Calculated properties

| crystal | space group | theory | mean atomic volume [A^3/atom] |
|---|---|---|---|
| orthorhombic Si2GeO6 | C222, #21 | rigid-ion Morse (force field) | 14.9 |